Calculated properties

hexagonal Ni2SnY (P63/mmc) / r²SCAN / field gradient Vzz (Y): -3.86 ×10²¹ V/m² / field gradient's asymmetry (Y): 0.00 / field gradient Vzz (Ni): -1.65 ×10²¹ V/m² / field gradient's asymmetry (Ni): 0.00 / quadrupole coupling size (Ni): 6.48 MHz / highest NQR line (Ni): 3.24 MHz
tetragonal In3NbZr4 (I4/mcm) / r²SCAN / field gradient Vzz (Zr): 1.86 ×10²¹ V/m² / field gradient's asymmetry (Zr): 0.45 / quadrupole coupling size (Zr): 7.89 MHz / highest NQR line (Zr): 2.28 MHz / field gradient Vzz (Nb): 3.13 ×10²¹ V/m² / field gradient's asymmetry (Nb): 0.00
FePd5Te (P4/mmm) / r²SCAN / field gradient Vzz (Fe): 2.53 ×10²¹ V/m² / field gradient's asymmetry (Fe): 0.00 / field gradient Vzz (Te): 3.30 ×10²¹ V/m² / field gradient's asymmetry (Te): 0.00
C7H2F4N2O (P21/c) / r2SCAN+rVV10 / field gradient Vzz (O): 12.2 ×10²¹ V/m² / field gradient's asymmetry (O): 0.79 / quadrupole coupling size (O): 7.55 MHz / highest NQR line (O): 2.07 MHz
tetragonal As2Ni4Y (P42/mnm) / r²SCAN / field gradient Vzz (Y): -2.74 ×10²¹ V/m² / field gradient's asymmetry (Y): 0.27 / field gradient Vzz (Ni): -1.62 ×10²¹ V/m² / field gradient's asymmetry (Ni): 0.01 / quadrupole coupling size (Ni): 6.36 MHz / highest NQR line (Ni): 3.18 MHz
monoclinic H2O6OsRb3 (P21/m) / r²SCAN / field gradient Vzz (H): 3.92 ×10²¹ V/m² / field gradient's asymmetry (H): 0.05 / quadrupole coupling size (H): 0.271 MHz / highest NQR line (H): 0.207 MHz
rhombohedral As4La8PSe3 (R-3m) / r2SCAN+rVV10 / field gradient Vzz (P): -0.46 ×10²¹ V/m² / field gradient's asymmetry (P): 0.00 / field gradient Vzz (Se): 1.21 ×10²¹ V/m² / field gradient's asymmetry (Se): 0.72
tetragonal GaNiSi (P4/nmm) / r²SCAN / field gradient Vzz (Ni): -0.42 ×10²¹ V/m² / field gradient's asymmetry (Ni): 0.00 / quadrupole coupling size (Ni): 1.63 MHz / highest NQR line (Ni): 0.813 MHz / field gradient Vzz (Ga): -0.15 ×10²¹ V/m² / field gradient's asymmetry (Ga): 0.00
rhombohedral H6K2O6Ti (R-3) / r2SCAN+rVV10 / field gradient Vzz (K): 2.80 ×10²¹ V/m² / field gradient's asymmetry (K): 0.00 / quadrupole coupling size (K): 4.09 MHz / highest NQR line (K): 2.04 MHz / field gradient Vzz (Ti): -0.42 ×10²¹ V/m² / field gradient's asymmetry (Ti): 0.00
L12-ordered NiPd3 / r²SCAN / field gradient Vzz (Ni): 0.00 ×10²¹ V/m² / field gradient Vzz (Pd): -0.96 ×10²¹ V/m² / field gradient's asymmetry (Pd): 0.00 / quadrupole coupling size (Pd): 15.3 MHz / highest NQR line (Pd): 4.60 MHz
orthorhombic CaGa2Zn5 (Immm) / r²SCAN / field gradient Vzz (Ca): -0.90 ×10²¹ V/m² / field gradient's asymmetry (Ca): 0.64 / quadrupole coupling size (Ca): 0.884 MHz / highest NQR line (Ca): 0.181 MHz / field gradient Vzz (Ga): 2.19 ×10²¹ V/m² / field gradient's asymmetry (Ga): 0.40
cubic cadmium selenide (Pm-3n) / r2SCAN+rVV10 / field gradient Vzz (Cd): -6.72 ×10²¹ V/m² / field gradient's asymmetry (Cd): 0.00 / field gradient Vzz (Se): 1.86 ×10²¹ V/m² / field gradient's asymmetry (Se): 0.00